Simulation summary

At the DFT (r2SCAN) level, LaPd4S2 (space group P42/mnm, no. 136) shows a nearest-neighbour Pd–S distance of 2.47 Å and a nearest-neighbour La–S distance of 3.07 Å.
According to DFT (r2SCAN), Ag2GaSe2S (space group Cc) has a nearest-neighbour Ga–S distance of 2.26 Å, a nearest-neighbour Ga–Se distance of 2.41 Å and a nearest-neighbour Ag–S distance of 2.47 Å.
According to DFT (r2SCAN), ordered FeTe1.5S0.5 (space group Pm, no. 6) has a nearest-neighbour Fe–S distance of 2.28 Å and a nearest-neighbour Fe–Te distance of 2.68 Å.
At the r²SCAN+U level, CaCr3(P2O7)2 (space group P21/c, no. 14) shows a nearest-neighbour P–O distance of 1.51 Å, a nearest-neighbour Cr–O distance of 2.03 Å and a nearest-neighbour Ca–O distance of 2.34 Å.